Computed values

Compound; Symmetry; Case; Method; Remark; Result
InGaP2; Pmn21; (100) surface, 8.0 Å film; GGA-PBEsol; -; ionisation energy 5.32 eV
monoclinic Mg3CdZn2S6; C2; -; GGA-PBEsol; -; ΔE_f -1.07 eV per atom
rhombohedral BiSbSTe2; R3m; two-dimensional crystal, number of layers: 3; r2SCAN+D3(BJ); doubtful; ionisation energy 4.05 eV
trigonal Ba2ReGeO6; P-3m1; -; SevenNet-0 (machine-learned potential); -; "G_H 14.10 GPa; VRH Young's modulus 39.75 GPa; highest Γ-point phonon frequency of the simulation cell 635.3 cm^-1"